DFT results

Within DFT-PBEsol, Ru3As7P5 (P1, #1) (+2% uniaxial strain along [010]) is found to have a lowest optical phonon at the zone centre (negative if imaginary) of 116.0 cm⁻¹. Within DFT-HSE06, GaB2P2Sb (P3m1) is found to have a lowest optical phonon at the zone centre (negative if imaginary) of 90.44 cm⁻¹. Sc2NbGaC (P4/mmm, #123) was studied in HISS, where its lowest optical phonon at the zone centre (negative if imaginary) equals 116.5 cm⁻¹. B33 NiTi (Cmcm) (-1% biaxial strain in the (001) plane) was studied in MACE-MPA-0 (machine-learned potential), where its lowest optical phonon at the zone centre (negative if imaginary) equals 136.1 cm⁻¹. Within DFT (LDA), In2Te5 (I4/m, #87) (-4.5% biaxial strain in the (001) plane) is found to have a lowest optical phonon at the zone centre (negative if imaginary) of 34.93 cm⁻¹. Within HSE06+D3(BJ), AuAsTe (Cm) is found to have a lowest optical phonon at the zone centre (negative if imaginary) of 52.15 cm⁻¹. Within DFT-PBEsol, CoNi4 (Immm) is found to have a lowest optical phonon at the zone centre (negative if imaginary) of 134.8 cm⁻¹. SnSe (R-3m) (on the lattice of GeSe) was studied in rVV10, where its lowest optical phonon at the zone centre (negative if imaginary) equals 61.90 cm⁻¹. Within PET-OMAD-S (machine-learned potential), Rb2TeO3 (P321) (-1.5% biaxial strain in the (0001) plane) is found to have a lowest optical phonon at the zone centre (negative if imaginary) of 56.65 cm⁻¹. Within DFT-HSE06, HfGaAl2 (P4/mmm, #123) is found to have a lowest optical phonon at the zone centre (negative if imaginary) of 122.6 cm⁻¹. K2HfBrI5 (I4mm, #107) was studied in DFT-r2SCAN, where its lowest optical phonon at the zone centre (negative if imaginary) equals -30.98 cm⁻¹, its mean electronic relative permittivity equals 3.717, its long-wavelength refractive index (mean over directions) equals 1.928 and its birefringence (extraordinary less ordinary index) equals -0.035. CoAgCu3 (R3m, #160) was studied in MACE-MPA-0 (machine-learned potential), where its lowest optical phonon at the zone centre (negative if imaginary) equals 52.80 cm⁻¹.